Computed values

The ($\mathrm{Ge_{Si}}$–$\mathrm{N_{i}}$) defect complex in elemental silicon (net charge -1 e) was studied in DFT (r2SCAN) (remark: such values missed their lab check; one k-point can split like atoms by about 0.3 eV; the frozen core may make Si's shifts 10 to 20% too large), where its defect-induced change in the 2p binding energy of one silicon atom 1.1 Å from the center of the defect (initial-state model, relative to the perfect crystal) equals -0.82 eV, its defect-induced change in the 2p binding energy of one silicon atom 2.7 Å from the center of the defect (initial-state model, relative to the perfect crystal) equals -0.86 eV, its defect-induced change in the 2p binding energy of one silicon atom 2.9 Å from the center of the defect (initial-state model, relative to the perfect crystal) equals -0.61 eV, its initial-state Si 2p core-level binding-energy shift relative to the perfect crystal (single atom 3.1 Å from the defect center, lower value of the 2 inequivalent sites at that distance) equals -0.58 eV, its initial-state chemical shift of the silicon 2p binding energy, referenced to the perfect lattice, for the atom with the higher value of 2 distinct kinds lying 3.1 Å from the centre of the defect equals -0.17 eV and its defect-induced change in the 2p binding energy of one silicon atom 3.3 Å from the center of the defect (initial-state model, relative to the perfect crystal) equals -0.17 eV.